Calculated properties

- HfTi2TaSi4 in Pmmm, at 16 GPa: LDA DOS near E_F (about ±0.2 eV) 0.507 states/eV per atom
- Rb2CsScF6 in I4/m, No. 87, -1.2% biaxial strain in the (110) plane: PET-MAD-S 1.6+D3(BJ) (machine-learned potential) total energy per atom referenced to zero strain 1.423 meV atom⁻¹, average in-plane normal stress (+ tensile, − compressive) -0.933 GPa
- ordered Ge0.5Si0.5O2 in C2221, No. 20, +2% uniaxial strain along [001], other dimensions held: PBE conduction-band effective mass 0.53 mₑ
- PtPd5Ge2Si in Pm: RPBE DOS near E_F (about ±0.2 eV) 0.221 states/eV per atom
- LaNi3B4O12 in R32, No. 155: PBE+U mean atomic volume 10.5 A^3/atom
- ordered Si0.5Ge0.5 in Pmna, No. 53, -1% biaxial strain in the (001) plane: r2SCAN mean atomic volume 21.1 A^3/atom
- ZrSi2O6 in C222, +4.5% biaxial strain in the (010) plane: PET-MAD-S 1.6 (machine-learned potential) total energy per atom referenced to zero strain 28.62 meV atom⁻¹, average in-plane normal stress (+ tensile, − compressive) 6.165 GPa
- MgCd4Zn3O8 in Pm, No. 6, -2.4% uniaxial strain along [001]: PBEsol (remark: doubtful: the gap is so narrow that the bands may be inverted) conduction-band effective mass 0.07 mₑ
- ordered Ge0.125Si0.875 in R3m, No. 160, -2% biaxial strain in the (0001) plane: GFN1-xTB (tight binding) (remark: doubtful: the gap is so narrow that the bands may be inverted) orientationally averaged effective hole mass (harmonic average) 0.293 mₑ
- TiTaAl2 in P2/m, No. 10: EAM (force field) frequency of the lowest Γ-point optical mode (negative values denote imaginary frequencies) -63.48 cm^-1
- MnFeAl2 in P4/mmm, No. 123, -1% uniaxial strain along [100]: PBEsol lattice parameter c 5.963 angstrom, volumetric mass density 5.660 g/cc, average nearest-neighbor distance 2.475 angstrom, smallest first-neighbour distance of manganese 2.569 angstrom, longest Mn bond length in the first coordination shell 2.981 angstrom, average transverse strain 0.321 %
- Cd3Be3SSe5 in P3m1, No. 156, -3% biaxial strain in the (0001) plane: HSE06@PBE calculated band gap 1.40 eV
- Ta2WGeSi4 in Pmm2, No. 25: PBEsol (remark: doubtful: it includes the strain energy of another functional's geometry) enthalpy of formation -0.03 eV per atom
- ordered W0.75Mo0.25S2 in Imm2, No. 44, -3% uniaxial strain along [100]: GFN1-xTB (tight binding) orientationally averaged effective hole mass (harmonic average) 0.787 mₑ, total energy per atom referenced to zero strain 9.617 meV atom⁻¹, uniaxial stress (tension positive) -6.235 GPa
- ZrSSe, 2D form, on the lattice of SnSSe: HSE06@PBE (remark: doubtful) valence band maximum below the vacuum level 6.38 eV
- ScInN2 in P4/mmm, +1% uniaxial strain along [110], other dimensions held: PBEsol (remark: without LO-TO splitting) highest-frequency Γ mode without LO–TO splitting 505 cm^-1